First-principles data

α-Al2O3(0001) hydroxylated to 15.3 bridging OH/nm², reaction O-H* + AlH3(NMe3) → O-AlH2(NMe3)* + H2 (first ligand exchange), 1.37 nm² cell by r²SCAN+rVV10 → length of the new Al-O bond in the product 1.73 Å
Al2O3 on Al0.25Ga0.75N(0001), interstitial H (charge -1; 4.8 Å into the Al0.25Ga0.75N from the interface at the N face (000-1) of Al0.25Ga0.75N; nearest its centre are H at 0.0 Å, Al at 1.7 Å and Ga at 1.8 Å) in a stack by PBEsol on HSE06 geometries (remark: atoms' shifts narrowly missed their lab check; one small model of the interface; the glass has partly ordered) → initial-state Ga 2p binding-energy shift caused by the defect (one atom 3.7 Å from the defect's centre) -0.42 eV, initial-state Al 2p binding-energy shift caused by the defect (one atom 3.8 Å from the defect's centre) -0.43 eV